Computed values

crystal & space group & theory & volume [Å³/atom] \\
\hline
Li2LaGe2 & I4/mmm & DFT (r2SCAN) & 20.6 \\